We ran r²SCAN on the Y_Ge defect in germanium (at the measured lattice, charge +1, atom: Ge with 4 Ge at 2.44 to 2.63 Å and 1 Y at 2.89 Å, 2.9 Å from the defect) and found that its QTAIM atomic charge of Ge in the ground state is -0.19 e and its Δq_Bader(Ge) relative to the pristine bulk is -0.19 e.
When a nearest-neighbor V_O–V_O pair in tetragonal germanium oxide (in the q = 0 charge state) is calculated with r²SCAN (remark: the vacancy's electrons may be shared out unevenly), the Bader effective charge of an individual Ge atom at a distance of 1.3 Å from the defect center is 1.49 e, the Bader effective charge of an individual Ge atom at a distance of 1.4 Å from the defect center is 1.55 e, the average net Bader charge of 2 oxygen atoms at a distance of 2.3 Å from the defect centre is -1.27 e, the average net Bader charge of 2 oxygen atoms at a distance of 2.4 Å from the defect centre is -1.29 e, the Bader effective charge of an individual Ge atom at a distance of 3.1 Å from the defect center is 2.17 e and the Bader effective charge of an individual O atom at a distance of 3.1 Å from the defect center is -1.28 e.
When a surface Ge atom (bonded to H and 2 Ge, and to Al of the adsorbate; 0.2 Å above the adsorbate-free surface's top heavy atom) beside reacted AlMe2(OiPr) (inserted into a surface Ge-Si bond) on Si0.5Ge0.5(100)-(2×1) slab whose dimer atoms each carry one H (adsorbate coverage of 0.82 per nm²) is calculated with r²SCAN on r²SCAN+rVV10 geometries (remark: one random arrangement of the alloy; other products may be lower), the Q_Bader of Ge (ground state) is -0.18 e and the q_Bader(Ge) with the core hole (hole charge included) is -0.29 e.
When germanium occupying the silicon site at a triple Shockley fault with (5,3) stacking on the (0001) plane of carborundum (P6_3mc, no. 186) (4H polytype, Zhdanov notation read towards the Si face, charge state 0) is calculated with r²SCAN (VASP), the Q_Bader(Ge), site nearest the fault plane is 1.5 e, the distance from Ge on the site closest to the fault plane to its nearest C neighbor is 1.954 angstrom, the distance of the Ge atom from its nominal position when occupying the site nearest the fault plane is 0.00 angstrom, the Bader charge of Ge far from the fault is 1.5 e, the minimum Ge–C distance far from the fault plane is 1.955 angstrom and the off-center displacement of Ge far from the fault is 0.00 angstrom.
We ran r²SCAN on a nearest-neighbor Ge_Si–V_N pair in β-trisilicon tetranitride (charge -3, on the N site with 3 Si at 1.73 to 1.74 Å, atom: Ge with 2 N at 2.23 to 2.24 Å and 2 Si at 2.36 Å, part of the defect) and found that its QTAIM atomic charge of Ge in the ground state is 0.53 e.